According to PET-MAD-S 1.6+D3(BJ) (machine-learned potential), Zr3TiS4Se4 in #156 has a lowest optical phonon at the zone centre (negative if imaginary) of 18.28 cm⁻¹.
At the PBEsol level, TiAlN2 in P4/mmm shows a lowest optical phonon at the zone centre (negative if imaginary) of 282.9 cm⁻¹.
At the PBEsol level, wurtzite aluminum nitride in #186 shows a lowest optical phonon at the zone centre (negative if imaginary) of 234.9 cm⁻¹.
At the PET-OMat-S (machine-learned potential) level, TiWO5 in #51 (remark: doubtful: it relaxed to a cell whose proportions differ from the given one's by over 8%) shows a lowest optical phonon at the zone centre (negative if imaginary) of -408.8 cm⁻¹.
At the PET-OMat-S (machine-learned potential) level, wurtzite indium nitride in #186 (under biaxial strain of -2% in the (10-10) plane) shows a lowest optical phonon at the zone centre (negative if imaginary) of 86.02 cm⁻¹.
According to PET-OMAD-S (machine-learned potential), Li2AuSn in #216 (at 5 GPa) has a lowest optical phonon at the zone centre (negative if imaginary) of 137.2 cm⁻¹.
At the MACE-MPA-0+D3(BJ) (machine-learned potential) level, Zr2TiSiO8 in #82 shows a lowest optical phonon at the zone centre (negative if imaginary) of 118.9 cm⁻¹.
At the PBE level, Ga2Al2P3As in #38 (-2.4% uniaxial deformation along [010]) shows a lowest optical phonon at the zone centre (negative if imaginary) of 76.98 cm⁻¹.
At the r²SCAN level, Hf3N4 (hafnium(IV) nitride) in #227 shows a lowest optical phonon at the zone centre (negative if imaginary) of 64.51 cm⁻¹.
According to PBEsol, RuSi2 in #225 (lattice fixed to that of CoSi2) has a lowest optical phonon at the zone centre (negative if imaginary) of 392.0 cm⁻¹.
At the PBEsol level, wurtzite mercury selenide shows a lowest optical phonon at the zone centre (negative if imaginary) of 20.29 cm⁻¹.
According to SevenNet-0 (machine-learned potential), AgNiZn in P-62m has a lowest optical phonon at the zone centre (negative if imaginary) of 73.08 cm⁻¹.
According to PBE+D3(BJ), Al2AsP in #115 has a lowest optical phonon at the zone centre (negative if imaginary) of 114.7 cm⁻¹ and a mean electronic relative permittivity of 8.690.
According to PET-OMat-S (machine-learned potential), RbNbN2 in #166 has a lowest optical phonon at the zone centre (negative if imaginary) of -260.3 cm⁻¹.
According to optB88-vdW, TaMoS4 in #187 has a lowest optical phonon at the zone centre (negative if imaginary) of 26.82 cm⁻¹.
At the MACE-MPA-0 (machine-learned potential) level, Co2PdSi6 in #164 shows a lowest optical phonon at the zone centre (negative if imaginary) of 66.80 cm⁻¹.
At the r²SCAN level, B2AsSb in #115 (under biaxial strain of -2% in the (001) plane) shows a lowest optical phonon at the zone centre (negative if imaginary) of 160.4 cm⁻¹.
According to GFN1-xTB (tight binding), CSi5N8 in I-4 has a lowest optical phonon at the zone centre (negative if imaginary) of 238.0 cm⁻¹.
According to r²SCAN, Ta3SiGe4 in #215 has a lowest optical phonon at the zone centre (negative if imaginary) of -25.71 cm⁻¹.
According to MACE-MPA-0 (machine-learned potential), SrHfNi2Sb2 in R3m has a lowest optical phonon at the zone centre (negative if imaginary) of 70.09 cm⁻¹.
According to PBE, Sn3GeO8 in Cmmm has a lowest optical phonon at the zone centre (negative if imaginary) of 112.8 cm⁻¹.
At the SevenNet-0 (machine-learned potential) level, HfZr2SiO8 in P-4m2 shows a lowest optical phonon at the zone centre (negative if imaginary) of -252.6 cm⁻¹.
According to PBEsol, ferroelectric lithium niobate (-1.6% uniaxial deformation along [0001]) has a lowest optical phonon at the zone centre (negative if imaginary) of 147.4 cm⁻¹, a mean electronic relative permittivity of 5.535, a long-wavelength refractive index (mean over directions) of 2.353 and a birefringence (extraordinary less ordinary index) of -0.049. Measurements on unstrained LiNbO3 (R3c) find an electronic permittivity of 4.5 (single crystal, at 1060 nm, square of refractive index at 1.06 um), a refractive index of 2.2 (average index) and a size of the birefringence of 0.09 (single crystal, at 589 nm).
According to PET-OMat-S (machine-learned potential), Co2Ni3Si10 in Immm has a lowest optical phonon at the zone centre (negative if imaginary) of 88.84 cm⁻¹.